Computed values

With LAK ΔSCF on r2SCAN geometries, we obtain for the O atom (of those within 4 Å) whose 1s level changes most at an O vacancy (charge +2) in a-In–Ga–Zn–O with cation ratio In:Ga:Zn = 4:2:3 (remark: not checked against measurements; a learned potential made the glass; without the cell's charged background, about 0.2 eV higher per unit of positive charge; some sites aren't minima in HSE06; some sites include a lasting rearrangement of the glass) an avg. ΔBE(O 1s) (24 sites, vs. mean O BE of the defect-free film) of 0.45 eV, an O 1s core-level shift (CLS) from the mean O 1s BE of the defect-free film, minimum across 24 sites of -1.02 eV, a maximum ΔEB(O 1s) over 24 sites, referenced to the mean for O in the defect-free film of 1.52 eV, a mean shift in O 1s core-electron binding energy (ΔCEBE) across the 5 sites whose first coordination shell is 2 In, 1 Ga and 1 Zn, measured from the O average in the defect-free film of 0.67 eV and an average O 1s binding energy shift of the 3 O atoms coordinated by 3 In, with respect to the O average in the defect-free film of 0.00 eV. Calculations on O_i-Ge_La in A-La2O3 (charge -1, on the O site with 4 La at 2.37 to 2.45 Å, atom: O with 1 Ge at 1.80 Å and 3 La at 2.55 to 2.67 Å, 1.8 Å from the defect) with r2SCAN ΔSCF (remark: such values missed their lab check) yield an O 1s core-level shift relative to the same site in the perfect crystal of 0.90 eV, an O 1s binding energy minus its site-averaged value in the defect-free lattice of 1.04 eV, an O 1s initial-state CLS vs. the equivalent site in defect-free bulk of 0.67 eV and a core-hole screening component of the oxygen 1s XPS chemical shift vs. the same crystallographic site in the defect-free crystal of 0.23 eV. Calculations on an O atom (neighbours Ga at 1.84 Å (which has 5 O), Ga at 1.87 Å (4 O), Ga at 1.97 Å (6 O)) in amorphous indium-gallium oxide (1:5 In:Ga) (undefected host, quenched structure no. 8) with HSE06 ΔSCF on r2SCAN geometries (remark: not checked against measurements; a learned potential made the glass) yield an O 1s chemical shift in binding energy, referenced to the average of all O sites in the defect-free film of -0.10 eV. Calculations on an O atom (bonded to 1 H at 1.01 Å, 1 Si at 1.71 Å and 1 Zr at 2.25 Å; bonded to the added H; 0.4 Å into the amorphous SiO2 from the interface) at an O vacancy with added 2 H (charge +4; 0.4 Å into the amorphous SiO2 from the interface) in a stack of o-Hf0.5Zr0.5O2(100) on a-SiO2 with r2SCAN ΔSCF on HSE06 geometries (remark: atoms' shifts narrowly missed their lab check; one small model of the interface; the alloy is an ordered stand-in; the passivant doesn't stay bonded at the defect) yield a XPS binding-energy shift of O 1s from the same atom's defect-free value of 3.16 eV. Calculations on an O atom (in C5HF6O2; bonded to C, and to Sn of the surface; one of 2 alike) of reacted hexafluoroacetylacetone (enol) (split into C5HF6O2 (on Sn) and H (on O)) on bare rutile SnO2(110) (coverage 0.78 per nm²) with r2SCAN ΔSCF on r2SCAN+rVV10 geometries (remark: not checked against measurements; other products may be lower) yield a core-level O 1s binding-energy shift relative to O bonded to C in gaseous Hhfac of -0.67 eV, an initial-state part of the O 1s shift (relative to O bonded to C in gaseous Hhfac) of 0.74 eV and a final-state relaxation contribution to the O 1s core-level shift, referenced to O bonded to C in the free Hhfac molecule of -1.41 eV. Calculations on an O atom (neighbours Zn at 1.95 Å (which has 4 O), Zn at 1.99 Å (4 O), In at 2.11 Å (5 O), Zn at 2.21 Å (5 O); 3.24 Å from the defect) at an O vacancy holding one H (charge -1; as H on metal; the missing O was bonded to 1 In and 2 Zn; nearest metals Zn at 1.8 Å, In at 2.4 Å, Zn at 2.4 Å, In at 3.4 Å and Zn at 3.7 Å) in amorphous In-Zn oxide (In:Zn = 1:1) with LAK ΔSCF on r2SCAN geometries (remark: not checked against measurements; a learned potential made the glass; it may ionize in a larger cell; metals trap two of the electrons, and in HSE06 such forms are almost never as stable as charge +1; without the cell's charged background, about 0.2 eV higher per unit of positive charge) yield an O 1s chemical shift in binding energy, referenced to the average of all O sites in the defect-free film of -0.37 eV. With PBEsol ΔSCF on r2SCAN geometries, we obtain for an added O atom (bonded to 2 Al at 1.86 to 1.91 Å and 1 Ti at 1.97 Å; 1.9 Å into the amorphous Al2O3 from the electrode's outer plane) at interstitial O (1.9 Å into the amorphous Al2O3 from the electrode's outer plane) in a stack of a-Al2O3 between two TiN(001) contacts (remark: atoms' shifts narrowly missed their lab check; one small model of the interface; the stack has a lower, rebuilt form; includes a wider rearrangement of the stack; the shift's zero is unsure by a few tenths of an eV) an O 1s XPS chemical shift from the mean binding energy 3–5.5 Å from the metal electrode in defect-free amorphous Al2O3 of -1.98 eV, an initial-state term of ΔEB(O 1s) relative to the mean EB at 3–5.5 Å from the metal in defect-free amorphous Al2O3 of -0.90 eV and a final-state (screening) contribution to the O 1s binding-energy shift with respect to the mean peak position 3–5.5 Å from the metal in amorphous Al2O3 without the defect of -1.08 eV. With r2SCAN ΔSCF, we obtain for an O atom (neighbours In at 2.12 Å (which has 5 O), In at 2.14 Å (6 O), In at 2.22 Å (5 O), In at 2.28 Å (6 O)) in non-crystalline In2O3 (undefected host, quenched structure no. 7) (remark: not checked against measurements; a learned potential made the glass) an O 1s chemical shift in binding energy, referenced to the average of all O sites in the defect-free film of 0.51 eV. With LAK ΔSCF on r2SCAN geometries, we obtain for an O atom (bonded to 3 Hf at 2.04 to 2.13 Å; 2.6 Å from the defect's centre; 3.8 Å into the monoclinic HfO2(010) from the electrode's outer plane) at interstitial H (1.6 Å into the monoclinic HfO2(010) from the electrode's outer plane) in a stack of Mo(110)/m-HfO2(010)/Mo(110) MIM structure with 5.6 added oxygen atoms per nm² (remark: atoms' shifts narrowly missed their lab check; one small model of the interface) a XPS binding-energy shift of O 1s from the same atom's defect-free value of -0.18 eV. Calculations on an O atom (bonded to Ru, and to Al of the surface; one of 3 alike) of intact adsorbed RuO4 on pristine aluminum (111) substrate (coverage 0.91 × 10¹⁴ cm⁻²) with PBEsol ΔSCF on r2SCAN+rVV10 geometries (remark: not checked against measurements; at best metastable, as a reacted form is lower) yield an O 1s binding energy shift relative to O bonded to Ru in gas-phase RuO4 (work function of the adsorbate-free surface added) of -5.58 eV. With LAK ΔSCF on r2SCAN geometries, we obtain for an O atom (of a hydroxyl; neighbours Zn at 2.00 Å (which has 4 O), In at 2.32 Å (6 O), In at 2.46 Å (6 O); H at 0.969 Å; 0.97 Å from the defect) at an O vacancy holding two H (charge +2; as one H on metal and a hydroxyl; the missing O was bonded to 1 In and 2 Zn; nearest metals Zn at 1.7 Å, In at 2.1 Å, Zn at 2.5 Å, In at 3.4 Å and In at 3.5 Å) in amorphous indium-zinc oxide (2:1 In:Zn) (remark: a learned potential made the glass; without the cell's charged background, about 0.2 eV higher per unit of positive charge) an O 1s chemical shift in binding energy, referenced to the average of all O sites in the defect-free film of 2.24 eV. With PBEsol ΔSCF on r2SCAN geometries, we obtain for Y_Zr-W_Hf in hafnium zirconium oxide (HfZrO4) (No. 7) (polar orthorhombic phase, Hf and Zr in alternate (001) planes, charge +1, atom: O with 1 W at 1.90 Å, 1 Y at 2.22 Å and 1 Zr at 2.23 Å, 1.9 Å from the defect) (remark: such values missed their lab check) an O 1s core-level shift relative to the same site in the perfect crystal of 0.58 eV and an O 1s binding energy minus its site-averaged value in the defect-free lattice of 0.36 eV. With HSE06 ΔSCF on r2SCAN geometries, we obtain for Si_Zn-Ag_Zn in wurtzite ZnO (charge +1, atom: O with 1 Si at 1.66 Å and 3 Zn at 2.13 to 2.17 Å, 1.7 Å from the defect) (remark: such values missed their lab check) an O 1s core-level binding energy shift from the defect-free crystal of 1.81 eV. With HSE06 ΔSCF on r2SCAN geometries, we obtain for an O atom (of a hydroxyl; neighbours Zn at 2.03 Å (which has 4 O), Zn at 2.13 Å (5 O), In at 2.19 Å (5 O); H at 1.011 Å; 1.01 Å from the defect) at interstitial H (charge -1; as a hydroxyl; nearest metals Zn at 2.5 Å, Zn at 2.6 Å, Zn at 2.6 Å, Zn at 2.7 Å and In at 2.7 Å) in amorphous In-Zn oxide (In:Zn = 1:5) (remark: a learned potential made the glass; it may ionize in a larger cell; metals trap two of the electrons, and in HSE06 such forms are almost never as stable as charge +1; includes a lasting rearrangement of the glass; without the cell's charged background, about 0.2 eV higher per unit of positive charge) an O 1s chemical shift in binding energy, referenced to the average of all O sites in the defect-free film of 1.43 eV. With r2SCAN ΔSCF on HSE06 geometries, we obtain for an O atom (bonded to 2 Si at 1.60 to 1.61 Å with an angle of 150°; 3.1 Å from the defect's centre; 3.6 Å into the amorphous SiO2 from the interface at the Si face (0001) of 4H-SiC) at an O vacancy with added 2 H (charge 0; 1.0 Å into the amorphous SiO2 from the interface at the Si face (0001) of 4H-SiC) in a stack of SiO2 on the polar faces of 4H-SiC (remark: atoms' shifts narrowly missed their lab check; one small model of the interface) a XPS binding-energy shift of O 1s from the same atom's defect-free value of -0.15 eV. With r2SCAN ΔSCF, we obtain for an O atom (neighbours In at 2.15 Å (which has 6 O), In at 2.16 Å (5 O), In at 2.18 Å (6 O), In at 2.31 Å (5 O); 2.44 Å from the defect) at an O vacancy holding one H (charge +1; as H on metal; the missing O was bonded to 4 In; nearest metals In at 2.1 Å, In at 2.2 Å, In at 2.2 Å, In at 2.4 Å and In at 3.8 Å) in amorphous indium-zinc oxide (5:1 In:Zn) (remark: not checked against measurements; a learned potential made the glass; includes a lasting rearrangement of the glass; without the cell's charged background, about 0.2 eV higher per unit of positive charge) an O 1s chemical shift in binding energy, referenced to the average of all O sites in the defect-free film of 0.40 eV. Calculations on an O atom (bonded to 1 Ga at 1.91 Å, 1 Sn at 2.03 Å and 1 In at 2.14 Å; bonded to the added Sn; 1.5 Å into the amorphous InGaZnO4 from the interface) at Sn on Ga's site with added F (charge 0; 2.8 Å into the amorphous InGaZnO4 from the interface) in a stack of a-Al2O3/a-InGaZnO4 stack with PBEsol ΔSCF on HSE06 geometries (remark: atoms' shifts narrowly missed their lab check; one small model of the interface; includes a wider rearrangement of the stack) yield a XPS binding-energy shift of O 1s from the same atom's defect-free value of 0.36 eV, a contribution of initial-state effects to the oxygen 1s XPS shift compared with the same atom without the defect of 0.76 eV and a screening part of the defect-induced O 1s core-level shift (same atom, with vs. without the defect) of -0.40 eV. Calculations on an O atom (bonded to 4 La at 2.35 to 2.54 Å; 2.4 Å from the defect's centre; 3.1 Å into the amorphous La2O3 from the interface) at an O vacancy (charge +2; 3.5 Å into the amorphous La2O3 from the interface) in a stack of a-La2O3/a-HfO2 stack with HSE06 ΔSCF (remark: atoms' shifts narrowly missed their lab check; one small model of the interface; includes a wider rearrangement of the stack) yield an O 1s BE shift (reference: mean peak position inside the amorphous La2O3, defect absent) of 0.32 eV. Calculations on an O atom (bonded to C, and to Al of the surface) of intact adsorbed hexafluoroacetylacetone (enol) on F-terminated amorphous Al2O3 (7.2 F nm⁻²) (coverage 0.90 × 10¹⁴ cm⁻²) with r2SCAN ΔSCF on r2SCAN+rVV10 geometries (remark: not checked against measurements; one small patch, and a learned potential made the glass; the surface is metastable, as it has a lower form) yield a core-level O 1s binding-energy shift relative to O bonded to C in gaseous Hhfac of 0.45 eV, an initial-state part of the O 1s shift (relative to O bonded to C in gaseous Hhfac) of 1.19 eV and a final-state relaxation contribution to the O 1s core-level shift, referenced to O bonded to C in the free Hhfac molecule of -0.74 eV. Calculations on the Nb_Mg defect in rock-salt MgO (charge +3, atom: O with 1 Nb at 1.99 Å and 5 Mg at 2.18 to 2.29 Å, 2.0 Å from the defect) with PBEsol ΔSCF on r2SCAN geometries (remark: such values missed their lab check) yield an O 1s core-level binding energy shift from the defect-free crystal of 2.18 eV. With PBEsol ΔSCF on r2SCAN+rVV10 geometries, we obtain for an O atom (in O4Ru; bonded to Ru, and to 2 Ga of the surface) of reacted RuO4 (split into O3Ru (on Ga and N) and O (on Ga)) on bare GaN(10-10) surface (coverage 1.01 × 10¹⁴ cm⁻²) (remark: not checked against measurements; other products may be lower; less sure, as electrons probably drifted into a level that the hole pulls down) an O 1s binding energy minus that of O bonded to Ru in gaseous RuO4 of -4.63 eV. Calculations on an O atom (bonded to 2 Si at 1.63 to 1.64 Å with an angle of 143°; 4.3 Å from the defect's centre; 0.6 Å into the amorphous SiO2 from the Si0.75Ge0.25/SiO2 interface at the channel's upper face) at a Si vacancy with added H (charge 0; spin moment 1 μB; 2.7 Å into the Si0.75Ge0.25 from the Si0.75Ge0.25/SiO2 interface at the channel's upper face) in a stack of HfO2/SiO2/strained-Si0.75Ge0.25(001) stack (Si in-plane lattice parameter) with r2SCAN ΔSCF on HSE06 geometries (remark: atoms' shifts narrowly missed their lab check; one small model of the interface; the alloy is an ordered stand-in; the mean of any spin-split line) yield an O 1s core-electron binding energy (CEBE) minus its mean inside the amorphous SiO2 on the channel's top face without the defect of -0.68 eV. With HSE06 ΔSCF on r2SCAN geometries, we obtain for an O atom (neighbours Ga at 1.84 Å (which has 4 O), Ga at 1.85 Å (4 O), Ga at 1.92 Å (5 O); 3.8 Å from the defect) at interstitial H (charge -1; as H on metal; nearest metals Ga at 1.6 Å, Ga at 2.6 Å, Ga at 2.7 Å, Ga at 2.8 Å and Zn at 2.9 Å) in amorphous Ga-Zn oxide (Ga:Zn = 5:1) (remark: not checked against measurements; a learned potential made the glass; usually not the lowest form at this charge; without the cell's charged background, about 0.2 eV higher per unit of positive charge) an O 1s chemical shift in binding energy, referenced to the average of all O sites in the defect-free film of 0.83 eV. Calculations on an O atom (bonded to 3 Al at 1.73 to 1.88 Å; 1.8 Å from the defect's centre; 4.8 Å into the amorphous Al2O3 from the interface) at an O vacancy (charge +2; 4.2 Å into the amorphous Al2O3 from the interface) in a stack of amorphous ZrO2 on amorphous Al2O3 with r2SCAN ΔSCF on HSE06 geometries (remark: atoms' shifts narrowly missed their lab check; one small model of the interface; includes a wider rearrangement of the stack) yield a XPS binding-energy shift of O 1s from the same atom's defect-free value of 0.37 eV.